First-principles data

tetragonal caesium tin bromide (space group I4/mcm)
functional: r2SCAN+rVV10
remark: without LO-TO splitting
highest-frequency Γ mode without LO–TO splitting: 157 1/cm

tetragonal K<sub>4</sub>Sr<sub>2</sub>As<sub>2</sub>O (space group I4/mmm)
functional: r2SCAN+rVV10
remark: without LO-TO splitting
highest-frequency Γ mode without LO–TO splitting: 378 1/cm